Simulation summary

We ran HSE06 hybrid DFT on Si on Ga's site with added H near the interface of Al2O3 on cation-terminated In0.5Ga0.5As(001) (3.7 Å below interface 1 on the In₀.₅Ga₀.₅As side, top Al₂O₃/cation-terminated In₀.₅Ga₀.₅As(001) interface) (remark: one site in one model; not checked against measurements) and found that its binding energy (positive if bound) relative to interstitial H 7.3 Å into the In0.5Ga0.5As (Fermi level at the CBM of In0.5Ga0.5As) is 0.44 eV.